Computed values

Compound; Space group; Case; Method; Remark; Result
Si-Ge bond breaking by F⁻(aq) in SiGe modeled as a Si(OH)F₂-GeH₃ cluster; -; 3 additional explicit water molecules, 1 M etchant, associative pathway, not the lowest path found; PBE0-D3(BJ)/SMD//B3LYP-D4; "this method missed its lab check; ωB97M-V's barriers for Ge and SiGe are far above those from measured etch rates"; Gibbs energy of activation at 25 °C taken as the largest increase from the reactants or any preceding minimum 55.9 kJ mol⁻¹
hafnium zirconate; Pc, No. 7; fluorine–titanium defect pair (F_O–Ti_Hf), polar orthorhombic phase, Hf and Zr in alternate (001) planes, charge +2, spin 1/2, on the O site with 1 Hf and 2 Zr at a mean 2.11 Å, about C1 symmetry, nucleus: Zr with 7 O at 2.02 to 2.36 Å, 2.36 Å from the atom with the most spin; HSE06; not checked against measurements; "e²qQ/h (⁹¹Zr) -45.8 MHz; ηQ 0.46"
gaseous Ni(CO)2(NCMe); -; name: (acetonitrile)dicarbonylnickel; r²SCAN-D4//ωB97X-D3(BJ); "not checked against measurements; the ion may have a lower form"; adiabatic electron affinity 0.63 eV
a-InGaZnO (In:Ga:Zn = 2:3:1); -; "In atom (neighbours O at 2.07, 2.08, 2.11, 2.14 and 2.19 Å; nearest metal Ga at 3.14 Å; 5.97 Å from the defect) at an O vacancy with one H 6.0 Å away (charge 0; as H on metal; the missing O was bonded to 1 In and 2 Ga; the metals nearest to the vacant site are In at 2.0 Å, Zn at 2.2 Å, Ga at 2.5 Å, Ga at 3.0 Å and In at 3.1 Å)"; r²SCAN; "not checked against measurements; a learned potential made the glass; this method's Ga and In couplings were 30 to 70% too small in two measured radicals; the isotropic part lacks core polarization; this form is never the stable one in HSE06"; "isotropic hyperfine parameter a for In-115 44.5 MHz; principal ¹¹⁵In hyperfine coupling constant of least magnitude 43.4 MHz; intermediate-magnitude principal value of the ¹¹⁵In hyperfine tensor 44.3 MHz; ¹¹⁵In A-tensor principal value (largest by absolute value) 45.7 MHz"